DFT results

Q: What does r²SCAN give for Ag4CaP2 (space group R-3m)?
A: The lowest Γ-point phonon frequency excluding acoustic modes (imaginary reported as negative) is 48.72 cm-1.

Q: What does vdW-DF2 give for LiCuInAlTe3S (space group P1)?
A: The electron effective mass is 0.14 m₀.

Q: What does HSE06 give for Cu2SiTe3 (space group No. 44)?
A: The formation energy per atom is -0.19 eV per atom.

Task: estimate the HSE06 result for F6LiRbZn (space group No. 149) (uniaxially strained by -1.5% along [0001]).
Answer: theoretical band gap 0.00 eV

Q: What does WC give for BHf3Ni2Rh3 (space group No. 189) (remark: doubtful: it includes the strain energy of another functional's geometry)?
A: The formation energy per atom is -0.80 eV per atom.

Q: What does r²SCAN give for BaSi2 (space group P6/mmm) (-1% biaxial strain in the (11-20) plane)?
A: The (11-20) out-of-plane strain is 1.554 %.

Task: estimate the PBEsol result for AuAgZnIn (space group F-43m).
Answer: formation energy per atom -0.08 eV per atom

Q: What does HSE06 give for CdSb2Sr2 (space group No. 36) (uniaxially strained by +1% along [001])?
A: The a is 4.760 Å, the cell length b is 17.89 Å, the unit-cell edge length c is 8.046 Å, the density ρ is 5.149 g/cm3, the mean NN distance is 3.070 Å and the shortest Sb–neighbor distance in the first coordination shell is 2.869 Å.

Task: estimate the HSE06+BSE result for Mg3O8Si2Zn (space group No. 8) (uniaxially strained by +3% along [001]).
Answer: Eb (lowest direct exciton) 0.653 eV and index of refraction n at a wavelength of 589 nm accounting for electron-hole attraction 1.857

Task: estimate the HSE06 result for HfOSn (space group No. 156).
Answer: lowest Γ-point phonon frequency excluding acoustic modes (imaginary reported as negative) 67.02 cm-1

Task: estimate the B1WC result for Mg2NbO6Y (space group No. 146).
Answer: theoretical band gap 5.27 eV

Q: What does r²SCAN give for Cu5Ni (space group No. 12)?
A: The a is 4.333 Å, the cell length b is 7.581 Å, the unit-cell edge length c is 4.327 Å, the density ρ is 9.284 g/cm3, the mean NN distance is 2.502 Å and the average distance from Ni to its 12 nearest neighbors is 2.511 Å.

Task: estimate the PET-OMAD-S (machine-learned potential) result for half-Heusler ZrPdGe (space group F-43m).
Answer: bulk modulus K 129 GPa

Task: estimate the PBE0 result for Cd2HgMgTe4 (space group No. 6) (at p = 4 GPa).
Answer: lowest Γ-point phonon frequency excluding acoustic modes (imaginary reported as negative) 16.36 cm-1

Q: What does HSE06 give for GaRh2Zn (space group No. 225)?
A: The theoretical band gap is 0.00 eV.

Q: What does r²SCANh give for ZnTe (zinc telluride) (space group No. 181) (+2.25% shear, axes [0001] and [1-100])?
A: The theoretical Eg^dir is 1.555 eV, the energy relative to the unstrained structure is 1.327 meV per atom and the shear stress τ is 0.730 GPa.
In experiments on unstrained ZnTe (F-43m), the band gap is 2.3 eV (300 K).